{"formula": "monolayer AgAlP₂Se₆ in the CuInP₂S₆ structure", "case": "nonpolar reference, at the polar phase's lattice", "xc": "DFT (PBEsol)", "remark": "not checked against measurements; it has no polar well", "total-energy difference E_tot − E_tot(polar) [meV per 10-atom cell]": 0.0}
{"formula": "monolayer AgLaP₂Se₆ in the CuInP₂S₆ structure", "case": "nonpolar reference, at the polar phase's lattice", "xc": "DFT-LDA", "remark": "not checked against measurements", "total-energy difference E_tot − E_tot(polar) [meV per 10-atom cell]": 261.23}
{"formula": "a CuInP2S6-type monolayer of AgScP2Se6", "case": "in a form with no polar shift, on its own relaxed lattice", "xc": "r²SCAN+rVV10", "remark": "not checked against measurements; it has no polar well", "total-energy difference E_tot − E_tot(polar) [meV per 10-atom cell]": 0.0}
{"formula": "monolayer CuInP₂Se₆ in the CuInP₂S₆ structure", "case": "nonpolar phase at the polar phase's lattice constants, under +2% biaxial strain", "xc": "r²SCAN+rVV10", "remark": "not checked against measurements", "total-energy difference E_tot − E_tot(polar) [meV per 10-atom cell]": 173.28}
{"formula": "monolayer CuSbP₂Se₆ in the CuInP₂S₆ structure", "case": "nonpolar reference, at the polar phase's lattice", "xc": "DFT (PBEsol)", "remark": "not checked against measurements", "total-energy difference E_tot − E_tot(polar) [meV per 10-atom cell]": 41.01}
{"formula": "monolayer CuYP₂Se₆ in the CuInP₂S₆ structure", "case": "nonpolar reference, at the polar phase's lattice", "xc": "DFT (PBEsol)", "remark": "not checked against measurements", "total-energy difference E_tot − E_tot(polar) [meV per 10-atom cell]": 36.34}